Computed values

Task: estimate the PET-OMAD-S (machine-learned potential) result for full-Heusler AlRu2Ta.
Answer: bulk modulus B0 237 GPa